4H-SiC (P63mc), Cr on C's site, 4H polytype, quasi-cubic (k) C site, neutral, 2 unpaired electrons, Cr relaxed off the site, like an interstitial beside a vacancy by DFT-PBEsol (remark: from a small supercell, whose images affect the defect strongly) -> 4th shortest Cr···Si contact distance among Si atoms adjacent to Cr or to its initial position 2.73 Å, Cr–Si stretching force constant for the 4th nearest Si among the neighbors of Cr and of its initial site -1.0 eV/Å²